DFT results

* the reaction Ru(C6H6)* + O* → Ru* + cyclo[CH(O)CHCHCHCHCH]* on Ru(10-11): RPBE//rev-vdW-DF2 (remark: this method puts whole depositions too far uphill) energy change of the surface reaction, each species adsorbed on its own 0.72 eV
* otherwise clean Si(001)-2×1, reaction SiHCl* → SiCl* + H* (decomposition of an adsorbed fragment; the group's H moves to a surface Si atom that is two bonds from its site) bridging the two atoms of one dimer (Si and Si), 2.36 nm² cell: HSE06-D3(BJ)//r2SCAN+rVV10 (remark: not checked against measurements; the path was followed in a higher electronic state) energy of the products relative to the reactants 0.00 eV
* hydroxylated monoclinic ZrO2(-111) facet bearing 4.5 bridging OH groups per square nanometer, reaction HfCp2Cl2 → Hf(C5H5)2Cl* + Cl* (HfCp2Cl2 = dichlorobis(cyclopentadienyl)hafnium), 1.33 nm² periodic slab model: rev-vdW-DF2//r2SCAN+rVV10 (remark: not checked against measurements) ΔE_rxn (separated reactants → adsorbed products, surface annealed) -1.62 eV
* amorphous HfO2 with 6.7 OH per nm², reaction O-H* + HfCp(NMe2)3 → O-Hf(C5H5)(NMe2)2* + HNMe2 (HfCp(NMe2)3 = (cyclopentadienyl)tris(dimethylamido)hafnium) at a full inhibitor layer of benzenethiol (bound by PhSH + OH* → C6H5S* + H2O; 4.2 per nm²), 1.19 nm² cell: ωB97M-V//r2SCAN+rVV10 (remark: not checked against measurements; a surface atom is drawn up, over an unknown barrier; one patch of a glass that a learned potential made; the separated products may be too high) reaction energy between isolated reactants and isolated products 0.31 eV
* dissociation of Ta(NH3)Cl2* into Ta(NH2)Cl2* and H* on N-terminated ε-TaN(10-11): optB88-vdW//rev-vdW-DF2 (remark: this method puts whole depositions too far uphill) energy change of the surface reaction, each species adsorbed on its own -1.41 eV
* Cu2O(100) with 5.6 bridging OH per nm² (a model of copper's native oxide), reaction HfCl4 → HfCl3* + Cl* at a full inhibitor layer of acetylacetone (enol) (bound by Hacac + OH* → C5H7O2* + H2O; 2.8 per nm²), 1.43 nm² cell: HSE06-D3(BJ)//r2SCAN+rVV10 (remark: not checked against measurements; in the adsorbed product the ligand only bridges to the surface) energy change of reaction from isolated reactants to adsorbed products -0.82 eV
* bare Pt(111), reaction Hf(NMe2)4 → C8H23HfN4* + H* (by C-H scission; Hf(NMe2)4 = tetrakis(dimethylamido)hafnium) at a full inhibitor layer of butanethiol (bound by BuSH → C4H9S* + ½ H2; 5.4 per nm²), less one molecule per cell,, 1.67 nm² cell: r2SCAN+rVV10 (remark: not checked against measurements; a product has no bond to the surface, and might desorb) energy change of reaction from isolated reactants to adsorbed products 0.46 eV
* the reaction AlCl4* → AlCl3* + Cl* on Al/Rh-terminated RhAl(110): RPBE//rev-vdW-DF2 (remark: this method puts whole depositions too far uphill) energy change of the surface reaction, each species adsorbed on its own -0.29 eV
* clean Si(001)-2×1, reaction SiH3CH3(g) → SiH2CH3* + H* (dissociative adsorption) at neighbouring atoms of two dimers in one row (bare Ge and bare Ge), 2.36 nm² cell: RPBE//r2SCAN+rVV10 (remark: not checked against measurements; a state with two lone dangling bonds may have a lower, spin-polarized form) E(product) − E(separated reactants) -0.60 eV
* O-transfer step from adsorbed MoOI2 to the Mo(111) surface, MoOI2* → MoI2* + O*: RPBE//rev-vdW-DF2 (remark: this method puts whole depositions too far uphill; a bond is so stretched that an adsorbate may be little more than its pieces) energy change of the surface reaction, each species adsorbed on its own 0.14 eV
* the reaction CH3NH* → CH3* + NH* on Si-terminated tetragonal MoSi2(112): rev-vdW-DF2 (remark: not checked against measurements) energy change of the surface reaction, each species adsorbed on its own -0.83 eV
* amorphous Al2O3 with 7.2 OH per 100 Å² of surface, reaction [C2H5O]* + Hf(NMe2)4 → NMe2* + [C2H5O]Hf(NMe2)3 (Hf(NMe2)4 = tetrakis(dimethylamido)hafnium) at a full inhibitor layer of ethanol (bound by EtOH + OH* → C2H5O* + H2O; 5.4 per nm²), 1.11 nm² periodic slab model: HSE06-D3(BJ)//r2SCAN+rVV10 (remark: not checked against measurements; one patch of a glass that a learned potential made; the separated products may be too high; the slab has a lower form) reaction energy between isolated reactants and isolated products 0.97 eV
* amorphous Si3N4 with 4.3 NH2 and 4.3 NH per nm², reaction [C2H3O2]* + Ru(chd)(CO)3 → [C2H3O2]Ru(chd)(CO)2* + CO (Ru(chd)(CO)3 = tricarbonyl(1,3-cyclohexadiene)ruthenium) at a full inhibitor layer of acetic acid (bound by AcOH + NH2* → C2H3O2* + NH3; 4.3 per nm²), less one molecule per cell,, 1.16 nm² cell: rev-vdW-DF2//r2SCAN+rVV10 (remark: not checked against measurements; its edge-sharing tetrahedra may be unusually reactive; one patch of a glass that a learned potential made; the slab has a lower form) energy change of reaction from isolated reactants to adsorbed products 0.79 eV
* H-transfer step from adsorbed SiH2Cl2 to the W(110) surface, SiH2Cl2* → SiHCl2* + H*: optB88-vdW//rev-vdW-DF2 (remark: not checked against measurements) energy change of the surface reaction, each species adsorbed on its own -0.24 eV
* NH3* ⟶ NH2* + H* at the Al-terminated (110) facet of γ-phase TiAl: RPBE//rev-vdW-DF2 (remark: not checked against measurements) energy change of the surface reaction, each species adsorbed on its own -0.42 eV
* the reaction CH2CC* → CHCC* + H* on Si-terminated Mo5Si3(110): RPBE//rev-vdW-DF2 (remark: not checked against measurements) energy change of the surface reaction, each species adsorbed on its own 0.08 eV
* Ge(111) capped by a monolayer of Cl, one on each topmost Ge, etch step (*Ge)3GeCl + Cl2(g) → (*Ge)2GeCl2 + *GeCl (Cl2 breaking the Ge-Ge back bond), in-plane supercell area: 1.25 nm2: r2SCAN+rVV10 (remark: not checked against measurements; an adsorbed atom ends beneath the surface) lowest reaction energy found among the sites, separated reactants to product 0.16 eV
* amorphous Si2N2O with 1.7 NH2, 3.4 OH and 3.4 NH per nm², reaction N-H* + Hf(NMe2)4 → N-Hf(NMe2)3* + HNMe2 (Hf(NMe2)4 = tetrakis(dimethylamido)hafnium), 1.18 nm² cell: ωB97M-V//r2SCAN+rVV10 (remark: not checked against measurements; its edge-sharing tetrahedra may be unusually reactive; one patch of a glass that a learned potential made; the slab has a lower form) energy change of reaction from isolated reactants to adsorbed products -1.99 eV, reaction energy between isolated reactants and isolated products -1.41 eV, product desorption energy 0.58 eV
* Co (0001), bare, reaction [C2H3O2]* + MoCl5 → Cl* + [C2H3O2]MoCl4* at a full inhibitor layer of acetic acid (bound by AcOH → C2H3O2* + ½ H2; 6.8 per nm²), 1.47 nm² periodic slab model: r2SCAN+rVV10 (remark: not checked against measurements; a chelated product may be lower; a product has no bond to the surface, and might desorb) energy change of reaction from isolated reactants to adsorbed products -1.84 eV
* In0.5Ga0.5As (110) surface, otherwise clean, reaction CH3* + H* → CH4(g) (recombinative desorption) at two bonded surface atoms (Ga-CH3 and As-H), 1.46 nm² simulation cell: rev-vdW-DF2//r2SCAN+rVV10 (remark: not checked against measurements; one random arrangement of the alloy) reaction energy to the separated products -0.35 eV, energy change of reaction up to the adsorbed products -0.49 eV, E_des of the gaseous product 0.14 eV
* clean TiN(100) surface, reaction Mo(PhEt)2 → C16H19Mo* + H* (by C-H scission, on the surface's metal atoms; Mo(PhEt)2 = bis(ethylbenzene)molybdenum) at a full inhibitor layer of ethanol (bound by EtOH → C2H5O* + ½ H2; 6.7 per nm²), 1.78 nm² periodic slab model: r2SCAN+rVV10 (remark: not checked against measurements; other bonds change too) energy change of reaction from isolated reactants to adsorbed products 1.78 eV
* reaction H2* → 2 H* on Si-terminated HfSi(210) (axes b < c < a): r2SCAN+rVV10//rev-vdW-DF2 (remark: not checked against measurements) energy change of the surface reaction, each species adsorbed on its own -0.10 eV
* H-transfer step from adsorbed AlHF to the Rh(111) surface, AlHF* → AlF* + H*: rev-vdW-DF2 (remark: this method puts whole depositions too far uphill; a bond is so stretched that an adsorbate may be little more than its pieces) energy change of the surface reaction, each species adsorbed on its own -0.08 eV
* dissociation of adsorbed CH3NH2 into adsorbed CH3NH and H on the Al/Ni-terminated NiAl(110) surface: optB88-vdW//rev-vdW-DF2 (remark: not checked against measurements) energy change of the surface reaction, each species adsorbed on its own 0.25 eV